Task: estimate the transition-state theory on rev-vdW-DF2//r2SCAN+rVV10 (no better than guessing on published processes) result for the initial uptake of hydridodimethylaluminium with no inhibitor on bare Cu(111) vs. methylated amorphous SiO2 standing in for SiOCH, σ(Si-CH3) = 2.8 nm⁻², σ(OH) = 1.4 nm⁻² (under 10 Pa of precursor) (remark: this method missed its lab check on sticking probabilities; first steps on ideal surfaces, not a film's selectivity; one patch of a glass that a learned potential made; the slab may have a lower form; this approach missed its lab check on selectivity; uptake on Cu(111) may be too high).
Answer: log10(R_Cu(111)/R_SiOCH) for uptake at 150 °C 0.0, log10(R_Cu(111)/R_SiOCH) for uptake at 250 °C 0.0 and log10(R_Cu(111)/R_SiOCH) for uptake at 350 °C 0.3